Formula  Space group  System  Functional  Remark  Formation energy [eV]
TaZn7  Fm-3m  neutral Ta-on-Zn antisite (next to 12 Zn), 32-atom cell, Ta-rich  r2SCAN+rVV10  doubtful  -0.4
Zn7CdS7Se  Pm  neutral interstitial Cd, 32-atom supercell, referenced to the pure elements  r2SCAN  -  3.6